| Formula | Space group | System | Theory | Result |
|---|---|---|---|---|
| Hf₂TaVCr₈ | P4̄m2 | - | DFT-PBEsol | density of states within about 0.4 eV of the Fermi level 0.793 states/eV per atom; shear modulus (Hill average) 84.71 GPa; Young's modulus (Hill average) 226.1 GPa; elastic constant C11 344.4 GPa; elastic constant C12 162.9 GPa; elastic constant C13 176.7 GPa |
| Sc₆Zr₃SO₂ | C2/m | +4.5% shear strain between [001] and [010] | AM05 | density of states within about 0.4 eV of the Fermi level 0.967 states/eV per atom |